Computed values

| Compound | Case | Functional | Remark | Result |
|---|---|---|---|---|
| a free-standing (100) film of 6 cation layers cut from polar orthorhombic (Pca21) ZrO2 | polar axis c, with 1 × (O replaced by 2 F) on each face per 26 Å² cell | r²SCAN+rVV10 | not checked against measurements | polar displacement in the film's middle as a share of the bulk's (along the bulk's direction) 94 %; polar displacement of the cations relative to the anions in the film's middle (in-plane magnitude) 0.272 Å; polar displacement of the cations relative to the anions in the film's middle (out-of-plane magnitude) 0.000 Å |
| slab model of the orthorhombic Pca21 HfO2 (101) surface (free-standing, 6 cation layers) | bare slab, polar direction along c | r²SCAN+rVV10 | not checked against measurements; it may have no barrier to the lower form; only metastable | polar displacement in the film's middle as a share of the bulk's (along the bulk's direction) 68 %; polar displacement of the cations relative to the anions in the film's middle (in-plane magnitude) 0.219 Å; polar displacement of the cations relative to the anions in the film's middle (toward the positive face) 0.066 Å |
| a free-standing (111) film of 5 cation layers cut from polar orthorhombic (Pca21) Hf0.5Zr0.5O2 | polar axis c, Hf and Zr in alternate planes, with 1 × (O replaced by 2 Cl) on each face per 45 Å² cell | r²SCAN+rVV10 | not checked against measurements; it may have no barrier to the lower form; only metastable | polar displacement in the film's middle as a share of the bulk's (along the bulk's direction) 74 %; polar displacement of the cations relative to the anions in the film's middle (in-plane magnitude) 0.213 Å; polar displacement of the cations relative to the anions in the film's middle (toward the positive face) 0.065 Å |